DFT results

CaLi2Al (P63/mmc); LDA; density of states within about 0.2 eV of the Fermi level 0.565 states/eV per atom